We ran PBEsol on an indium dopant on a gold site in rhombohedral Au2CuSn3 (space group R-3c, rhombohedral) (12.5% In) and found that its a is 7.520 Å, its unit-cell parameter c is 15.95 Å, its ⟨dNN⟩ (dopant site, 8-fold coordination) is 2.893 Å and its per-atom volume change ΔV/V0 is 2.189 %.
When a nanosheet of Sn3GeTe2S2Se4 is calculated with PBE, the DOS near EF (about ±0.4 eV) is 0.233 states/eV per atom.
When a neutral Si-on-W antisite (site 1 of 4) in W4Ge3Si5 (space group Pm) (24-atom cell, from the pure elements) is calculated with PBE (remark: doubtful: it includes the strain energy of another functional's geometry), the ΔEf is 4.3 eV.
When a nanosheet of tetragonal Cu2WS4 (space group P-42m, tetragonal) (4 layers) is calculated with PBE+D3(BJ), the valence band maximum below the vacuum level is 5.7 eV.
When the (11-20) surface of LiGaGe (space group P63mc) (6.3 Å film) is calculated with SCAN (remark: doubtful), the DOS near EF (about ±0.2 eV) is 0.206 states/eV per atom.
When Ga4AlAs5 (space group Imm2) is calculated with PET-OMAD-S (machine-learned potential), the Hill shear modulus is 36.92 GPa, the polycrystalline Young's modulus (Hill) is 92.96 GPa, the Poisson's ratio νH in the Hill approximation is 0.259, the empirically estimated Vickers hardness is 5.575 GPa, the speed of sound (longitudinal, polycrystalline) is 4.782 km s⁻¹ and the polycrystalline transverse sound velocity is 2.727 km s⁻¹.
When a bismuth dopant on a germanium site in orthorhombic ordered Sn0.5Ge0.5O2 (space group Cmmm, orthorhombic) (1 in 4) is calculated with PBE, the a is 6.721 Å, the cell parameter along the b axis is 6.740 Å, the unit-cell parameter c is 3.159 Å, the ⟨dNN⟩ (dopant site, 6-fold coordination) is 2.190 Å and the per-atom volume change ΔV/V0 is 6.910 %.
When triclinic MnSb4 (space group P-1, triclinic) is calculated with RPBE, the DOS near EF (about ±0.4 eV) is 0.509 states/eV per atom, the spin polarization around the Fermi energy is -19.77 % and the max. atomic spin moment ms is 3.311 Bohr magnetons.
We ran PBE on a neutral P-on-As antisite in Ga2AlP2As (space group P3m1) (24-atom cell) and found that its calculated max. energy gap near EF is 1.295 eV and its calculated HOMO-LUMO energy gap ΔEHL is 1.295 eV.
We ran PET-OMat-S+D3(BJ) (machine-learned potential) on a neutral tin-site vacancy (site 3 of 4) in monoclinic ordered SnS1.75Se0.25 (space group Pm, monoclinic) (24-atom cell, from the pure elements) and found that its ΔEf is 4.1 eV.
We ran PBEsol on a (11-20) slab of rhombohedral KBrF6 (space group R-3, rhombohedral) (11.3 Å film) and found that its electron affinity χ is 4.8 eV.
When orthorhombic WVGe4 (space group F222, orthorhombic) is calculated with PBE, the atomic volume is 15 Å3/atom.
We ran PBE+D3 on trigonal TeSe3 (space group P3121, trigonal) and found that its calculated electronic band gap is 0.0 eV.
When TiC (Fm-3m) is measured, the mean surface energy is 1.19 J/m² (face). We ran LDA on a (001) slab of rock-salt TiC (space group Fm-3m, cubic) (8.6 Å film) (remark: doubtful: it includes the strain energy of another functional's geometry) and found that its surface energy γ is 2.1 J/m2.
When a (110) slab of tetragonal CuScSe2 (space group I-42d, tetragonal) (8.0 Å film) is calculated with rev-vdW-DF2, the valence band maximum below the vacuum level is 5.9 eV.
When a neutral nitrogen-site vacancy (site 3 of 4) in trigonal GaAl5N4As2 (space group P3m1, trigonal) (36-atom cell) is calculated with PBE, the DOS near EF (about ±0.4 eV) is 0.159 states/eV per atom.
We ran r2SCAN on a bismuth dopant on an antimony site in orthorhombic Ag3Pb3AuSb (space group Pmm2, orthorhombic) (1 in 4) and found that its DOS near EF (about ±0.4 eV) is 0.374 states/eV per atom.
When the (001) surface of Al4GeO8 (space group C2/m) (15.2 Å film) is calculated with PBE, the surface energy γ is 1.4 J/m2.
When a nanosheet of tetragonal LiOH (space group P4/nmm, tetragonal) (2 layers) is calculated with r2SCAN+D3(BJ), the height difference Δz between the highest and lowest atoms is 7.767 Å and the average interlayer spacing is 4.162 Å.
When trigonal Ca2NH (space group P-3m1, trigonal) is calculated with PBEsol, the a is 3.470 Å, the unit-cell parameter c is 6.085 Å, the ρ is 2.490 g cm⁻³, the mean nearest-neighbour distance is 2.449 Å and the shortest interatomic distance is 2.374 Å.
We ran PBEsol on a (111) slab of NaTl-type LiZn (3.5 Å film) and found that its work function φ is 3.8 eV.
We ran PBEsol0 on a germanium dopant on a phosphorus site in trigonal Al3PAs2 (space group P3m1, trigonal) (1 in 4) and found that its calculated max. energy gap near EF is 1.559 eV and its calculated HOMO-LUMO energy gap ΔEHL is 0.000 eV.
We ran r2SCAN on a scandium dopant on a calcium site in hexagonal CaHgGeSb2 (space group P-6m2, hexagonal) (1 in 6) and found that its substitution energy E_sub is 0.1 eV.
We ran PBE on a (010) slab of monoclinic CoAuSe4 (space group P21/c, monoclinic) (9.0 Å film) and found that its surface energy γ is 0.3 J/m2.